First-principles data

Task: estimate the ωB97X-D3(BJ) result for gaseous MoCl3(NEt2) (name: trichloro(diethylamido)molybdenum).
Answer: largest Cl-Mo-N angle 114 degrees

Q: What does RPBE on rescaled rev-vdW-DF2 geometries give for tantalum replacing one host atom in the outermost plane of the iridium (111) surface (remark: the same calculation in rev-vdW-DF2 missed its lab check on pure metals)?
A: The substitution energy (Ta taken from solid Ta, Ir returned to solid Ir) is -1.88 eV and the segregation energy (from the like site 4.4 Å deep, negative if this site is favored) is 0.32 eV.